DFT results

With r2SCAN on HSE06 geometries, we obtain for a V_N center in wurtzite GaN in P63mc, no. 186 (charge 0, spin 1/2, about Cs symmetry, nucleus: Ga with 3 N at 1.95 to 2.00 Å, 3.16 Å from the atom with the most spin, mean of 2 alike) (remark: the isotropic part lacks core polarization; in a test radical the isotropic part was over 25% off the all-electron value) a gallium-69 contact hyperfine constant of 739 MHz and a Ga-69 dipolar hyperfine constant A_dip (A∥ = A_iso + 2A_dip) of 31.9 MHz.

With HSE, we obtain for an As_O center in beta-Ga2O3 in C2/m, no. 12 (charge +2, spin 1/2, on the O site with 3 Ga at a mean 1.91 Å, about C1 symmetry, nucleus: Ga with 3 O at 1.80 to 1.84 Å and 1 As at 2.31 Å, 2.31 Å from the atom with the most spin) (remark: this charge is never the stable one; the isotropic part lacks core polarization) a gallium-69 contact hyperfine constant of -53.0 MHz and a Ga-69 dipolar hyperfine constant A_dip (A∥ = A_iso + 2A_dip) of 1.67 MHz.

Calculations on the Al_Ga–O_i center in ZnGaInO4 in P2/m, no. 10 (Ga and Zn ordered in rows, charge +1, spin 1/2, about Cs symmetry, nucleus: Ga with 5 O at 1.89 to 2.06 Å, 4.28 Å from the atom with the most spin) with r2SCAN on HSE06 geometries (remark: the isotropic part lacks core polarization; in a test radical the isotropic part was over 25% off the all-electron value) yield a gallium-69 contact hyperfine constant of -2.55 MHz and a Ga-69 dipolar hyperfine constant A_dip (A∥ = A_iso + 2A_dip) of 0.14 MHz.